one Rh atom on defect-free freestanding single-layer 1T-TiS2, where it lands
functional: r2SCAN+rVV10
remark: the spin state depends on the k-mesh
local magnetic moment on the Rh atom from Hirshfeld partitioning: 0.00 μ_B
total spin moment M_tot: 0 μ_B

one Rh atom on free-standing graphene with a single C vacancy, at 2% biaxial tension, at the transition state for passing through
functional: r2SCAN+rVV10
remark: the spin state depends on the k-mesh
local magnetic moment on the Rh atom from Hirshfeld partitioning: 0.04 μ_B
total spin moment M_tot: 0 μ_B